Formula	Symmetry	System	Theory	Remark	Result
Ti6Si2B	No. 189	r²SCAN geometry	r2SCAN + Boltzmann transport with a constant mean free path	this method missed its lab check; so anisotropic that a polycrystal's value can lie far from the mean	normal Hall coefficient at 295 K (low field along a, negative for n-type conduction) 1.88 ×10⁻¹⁰ m³/C; 295 K low-field ordinary Hall coefficient (B along c, electrons negative, holes positive) 9.76 ×10⁻¹⁰ m³/C; ordinary RH at 295 K (low-field limit, directional average, negative if electron-like) 4.50 ×10⁻¹⁰ m³/C
the gas-phase ion-pair formation e⁻ + MoOCl(OiPr) → MoCl(OiPr)⁺ + O⁻ + e⁻	-	-	B2GP-PLYP-D3(BJ)//ωB97X-D3(BJ)	not checked against measurements	reaction threshold energy from thermochemistry at 0 K 12.65 eV
vacancy-compensated Lu-doped Pca2₁ HfO2, Lu on 6.25% of cation sites and vacancies on 1.56% of O sites	-	film orientation (001), 0% biaxial strain, Hf30Lu2O63 simulation cell, one quasi-random structure	DFT-PBEsol	not checked against measurements	calculated E_gap (counting any defect levels) 3.42 eV
tetragonal HfO2 in P42/nmc with Zr on 75% of cation sites, dopants filling adjacent cation planes in sequence, normal to c of the polar phase	-	Zr24Hf8O64 cell at its equilibrium lattice parameters	r2SCAN+rVV10	-	shortest edge length of the pseudo-cubic unit cell 5.073 angstrom; pseudocubic lattice parameter bpc, with apc ≤ bpc ≤ cpc 5.073 angstrom; largest of the three pseudocubic cell lengths 5.195 angstrom